Calculated properties

RPBE run on ordinary near-interface As–As bond in Al2O3/In0.5Ga0.5As(001) (As-terminated substrate), 1.2 Å into the In0.5Ga0.5As from interface 2, the lower As-terminated (001) face of In0.5Ga0.5As against Al2O3, total charge 0, reaction: As-As + H2O → As-OH + H-As (remark: one path at one site in one model; an end point may not be fully relaxed; not checked against measurements) finished: energy of the final state with respect to the neutral site plus free H2O = 1.14 eV
r²SCAN-D4//ωB97X-D3(BJ) run on prereaction complex for gas-phase formation of NiHCl(PF3)3 from Ni(PF3)3 and HCl by oxidative addition (OA), spin singlet (remark: not checked against measurements) finished: ΔH(298 K) relative to separated reactants = -49.6 kJ mol⁻¹